When the 6 Ga atoms in amorphous In-Ga-Zn oxide (In:Ga:Zn = 10:1:1) (defect-free, quenched sample 2) is calculated with r²SCAN (remark: such values missed their lab check; a learned potential made the glass), the mean absolute C_Q(⁷¹Ga) (all sites) is 13.5 MHz, the mean absolute ⁷¹Ga quadrupolar coupling constant C_Q over the 3 sites coordinated by 4 O atoms is 14.1 MHz and the mean absolute ⁷¹Ga quadrupolar coupling constant C_Q over the 3 sites coordinated by 5 O atoms is 13.0 MHz.
When the 24 Ga atoms in a-InGaZnO (In:Ga:Zn = 3:2:1) (defect-free, quenched sample 2) is calculated with r²SCAN (remark: such values missed their lab check; a learned potential made the glass), the mean absolute C_Q(⁷¹Ga) (all sites) is 17.0 MHz, the mean absolute ⁷¹Ga quadrupolar coupling constant C_Q over the 16 sites coordinated by 4 O atoms is 19.3 MHz and the mean absolute ⁷¹Ga quadrupolar coupling constant C_Q over the 6 sites coordinated by 5 O atoms is 14.3 MHz.
When the 24 Ga atoms in a-InGaZnO4 at a low density of 5.53 g/cm³ (defect-free, quenched sample 6) is calculated with HSE06 on r²SCAN geometries (remark: such values missed their lab check; a learned potential made the glass), the mean absolute C_Q(⁷¹Ga) (all sites) is 17.1 MHz, the mean absolute ⁷¹Ga quadrupolar coupling constant C_Q over the 21 sites coordinated by 4 O atoms is 17.3 MHz and the mean absolute ⁷¹Ga quadrupolar coupling constant C_Q over the 3 sites coordinated by 5 O atoms is 15.7 MHz.
When the 21 Ga atoms in a-InGaZnO (In:Ga:Zn = 1:3:6) (defect-free, quenched sample 4) is calculated with LAK on r²SCAN geometries (remark: such values missed their lab check; a learned potential made the glass), the mean absolute C_Q(⁷¹Ga) (all sites) is 15.2 MHz, the mean absolute ⁷¹Ga quadrupolar coupling constant C_Q over the 16 sites coordinated by 4 O atoms is 15.6 MHz and the mean absolute ⁷¹Ga quadrupolar coupling constant C_Q over the 5 sites coordinated by 5 O atoms is 13.9 MHz.
We ran LAK on r²SCAN geometries on the 12 Ga atoms in a-InGaZnO (In:Ga:Zn = 1:1:4) (defect-free, quenched sample 2) (remark: such values missed their lab check; a learned potential made the glass) and found that its mean absolute C_Q(⁷¹Ga) (all sites) is 15.2 MHz and its mean absolute ⁷¹Ga quadrupolar coupling constant C_Q over the 11 sites coordinated by 4 O atoms is 15.0 MHz.
When the 60 Ga atoms in amorphous oxide of In and Ga in the atomic ratio 1:5 (defect-free, quenched sample 2) is calculated with LAK on r²SCAN geometries (remark: such values missed their lab check; a learned potential made the glass), the mean absolute C_Q(⁷¹Ga) (all sites) is 16.2 MHz, the mean absolute ⁷¹Ga quadrupolar coupling constant C_Q over the 34 sites coordinated by 4 O atoms is 15.9 MHz, the mean absolute ⁷¹Ga quadrupolar coupling constant C_Q over the 20 sites coordinated by 5 O atoms is 18.1 MHz and the mean absolute ⁷¹Ga quadrupolar coupling constant C_Q over the 6 sites coordinated by 6 O atoms is 12.0 MHz.
We ran r²SCAN with semicore states on the 48 Ga atoms in a-InGaZnO (In:Ga:Zn = 1:4:1) (defect-free, quenched sample 1) (remark: such values missed their lab check; a learned potential made the glass) and found that its mean absolute C_Q(⁷¹Ga) (all sites) is 17.4 MHz, its mean absolute ⁷¹Ga quadrupolar coupling constant C_Q over the 30 sites coordinated by 4 O atoms is 17.1 MHz, its mean absolute ⁷¹Ga quadrupolar coupling constant C_Q over the 15 sites coordinated by 5 O atoms is 19.4 MHz and its mean absolute ⁷¹Ga quadrupolar coupling constant C_Q over the 3 sites coordinated by 6 O atoms is 11.1 MHz.
We ran LAK on r²SCAN geometries on the 36 Ga atoms in amorphous oxide of In and Ga in the atomic ratio 1:1 (defect-free, quenched sample 2) (remark: such values missed their lab check; a learned potential made the glass) and found that its mean absolute C_Q(⁷¹Ga) (all sites) is 17.6 MHz, its mean absolute ⁷¹Ga quadrupolar coupling constant C_Q over the 16 sites coordinated by 4 O atoms is 17.2 MHz and its mean absolute ⁷¹Ga quadrupolar coupling constant C_Q over the 19 sites coordinated by 5 O atoms is 18.5 MHz.